Simulation summary

BO(a) → B(a) + O(a) dissociation step on the Al/Sc-terminated Al3Sc(111) facet by optB88-vdW//rev-vdW-DF2 (remark: the same calculation in rev-vdW-DF2 missed its lab check; the saddle has no imaginary mode on a rigid slab; the surface itself rearranges) => activation barrier from the adsorbed reactant 0.53 eV
ZrO2 (polar orthorhombic, No. 29) doped with In and Ta on 12.5% and 12.5% of the cation sites respectively, zero external stress, single Zr24In4Ta4O64 SQS cell, concerted ferroelectric switching via tetragonal geometry by DFT-LDA (remark: the same calculation in r2SCAN+rVV10 missed its lab check; real films switch at far lower fields) => intrinsic coercive field from the path's steepest slope (forward) 9.4 MV/cm, intrinsic coercive field from the path's steepest slope (backward) 13.2 MV/cm
surface reaction BHN(C(CH3)(NCH3))(CH3)(ads) → Me-amd(ads) + BH(ads) on Ru(10-15), Me-amd: N,N'-dimethylacetamidinate by r2SCAN+rVV10//rev-vdW-DF2 (remark: the same calculation in rev-vdW-DF2 missed its lab check; a bond is so stretched that an adsorbate may be little more than its pieces; the barrier may be far too high, as the path may not begin at the reactant's lowest pose) => activation barrier from the adsorbed reactant 0.68 eV
isolated system of two neutral arsenic atoms, lowest state found, classical two-body scattering using the repulsive portion of V(R), COM collision energy by scalar-relativistic ωB97M-V (remark: not checked against measurements) => momentum-transfer cross section (at 100 eV) 3.92 Å², momentum-transfer cross section (at 300 eV) 2.44 Å², momentum-transfer cross section (at 1000 eV) 1.37 Å², momentum-transfer cross section (at 3000 eV) 0.709 Å²
ferroelectric orthorhombic HfO2, Y_{Hf} defect, lowest-energy configuration for each charge state by hybrid DFT (HSE06) (remark: not checked against measurements) => lowest principal value of the elastic dipole (positive if it expands the crystal) (charge -1, Fermi level at the valence band top) 6.9 eV, middle principal value of the elastic dipole (positive if it expands the crystal) (charge -1, Fermi level at the valence band top) 10.0 eV, highest principal value of the elastic dipole (positive if it expands the crystal) (charge -1, Fermi level at the valence band top) 13.4 eV
CH3N(CH3)CH2CH(CH2)O_ads → CH3N(CH3)CH2CHCH2_ads + O_ads on aluminum-terminated theta-phase CuAl2(001) by rev-vdW-DF2 (remark: this method missed its lab check; the surface itself rearranges) => activation barrier from the adsorbed reactant 0.33 eV
gas-phase reaction HfCl4 + cyclo[CH2SiH2CH2SiH2] → Hf(CH2SiH2CH2SiH2Cl)Cl3, second reactant: a molecular model of a carbosilane ring of two Si; surface modeled: a low-k organosilicate by r2SCAN-D4//ωB97X-D3(BJ) (remark: not checked against measurements; another of the model's groups binds in the highest saddle, which may lie too low) => activation enthalpy at 298 K (from separated reactants, singlet path) 95.4 kJ/mol
(10-10) surface of AlN with one NH2 group bonded to each outermost aluminum and one hydrogen atom to each outermost nitrogen, band of the bend of NH bonded to Al and Hf (mixed with the symmetric N-C stretch of CH3 bonded to N; the higher in wavenumber of 2 such; one mode per cell) at the reacting site after the step N-H* + Hf(NMe2)4 → N-Hf(NMe2)3* + HNMe2, 0.9 nm² surface cell by DFT (PBEsol) (remark: the product may have lower forms) => harmonic wavenumber 917 cm-1
ordered Hf0.5Zr0.5O2 (space group Pc), Pt_{Hf} defect, total spin moment of 1 μB in the -1 charge state and 0 μB in the -2 charge state, with a metastable structure in the -1 charge state by HISS (remark: the host also self-traps holes; such values missed their lab check) => vertical emission energy if radiative (hole capture at charge -2) 1.47 eV, vertical photoionization energy (hole release from charge -1) 4.02 eV
the aqueous cleavage of the Si-C bond of Si(OH)3-CH2SiH3 (a cluster model of SiC or SiCO) by F⁻, 3 further explicit waters, etchant at 1 mol/L, associative path by ωB97M-V/SMD//B3LYP-D4 (remark: this method missed its lab check; the change with temperature is unreliable) => Gibbs energy barrier at 80 °C (largest rise from the reactants or any minimum reached first) 147.8 kJ/mol, log10 of the Eyring rate per bond in s⁻¹ (80 °C, 1 mol/L of etchant) -9.0
amorphous mixed oxide of indium, gallium and zinc in the atomic proportions 4:1:1, In atom (bonded to 4 O at 2.02 to 2.12 Å), quenched structure 1, no defects by HSE06 on r2SCAN geometries (remark: such values missed their lab check, which had only other elements; a learned potential made the glass) => quadrupole coupling C_Q of ¹¹⁵In 218 MHz
gaseous MoO2Et, name: ethyldioxomolybdenum by CCSD(T)//ωB97X-D3(BJ) (remark: not checked against measurements) => vertical ionization energy 8.24 eV, adiabatic ionization energy 8.15 eV, vertical electron affinity 1.28 eV, adiabatic electron affinity (the anion is rearranged) 2.76 eV, anion vertical detachment energy (the anion is rearranged) 3.44 eV
polar orthorhombic (Pca21) HfO2 with Sc on 12.5% of the cation sites and compensating vacancies on 3.12% of the O sites, (111) film at 0% biaxial strain, one quasi-random Hf28Sc4O62 cell, single domain, axis 1 the long one and 3 along the polarization as counted from fluorite by r2SCAN+rVV10 (remark: not checked against measurements) => elastic constant C11 380 GPa, elastic constant C22 399 GPa, elastic constant C33 398 GPa, elastic constant C23 131 GPa, elastic constant C13 114 GPa, elastic constant C12 149 GPa
dissociation of [MoO2Cl2(OH)(H2O)]⁻ into [MoO3Cl2(H2O)]²⁻ and H⁺ in water by ωB97M-V/SMD//B3LYP-D4 with 12 explicit outer waters plus a DLPNO-CCSD(T) correction found without them (remark: the same calculation in ωB97M-V/SMD missed its lab check; the method's mean absolute error on like measurements is 1.9 log units) => pKa at 25 °C 1.4
reaction AlH3(N(CH3)3)* → AlH2(N(CH3)3)* + H* on Al-terminated RuAl(100) precovered with 2.5 acac per nm², 1.61 nm² cell, acac: acetylacetonate by RPBE//rev-vdW-DF2 (remark: the clean surface's cell may differ in width) => energy of the transition state less that on the clean surface, both relative to the gas 1.62 eV
electron-impact fragmentation of GeCl3(OCH2CF3) gas into a rearranged GeCl2(OCH2CF3)⁺ cation and the atomic anion Cl⁻ by PBE0-D3(BJ)//ωB97X-D3(BJ) (remark: not checked against measurements) => thermochemical threshold energy at 0 K 8.25 eV